DFT results

Compound; Symmetry; Functional; Γ-point frequency of the computational cell's topmost phonon branch [cm^-1]; Mixing energy relative to SrSb3 and SrAs3 in the C2/m structure [meV atom⁻¹]
SrSbAs2; C2/m, monoclinic; PBEsol; 226.6; 14.93